Calculated properties

[r2SCAN] AlYO3 in Pnma, #62, Y 3d core level, reference: yttrium, in space group 194: binding energy from the valence band top = 155.04 eV, binding energy shift = -0.76 eV, initial state part of the shift = -3.15 eV, screening part of the shift = 2.39 eV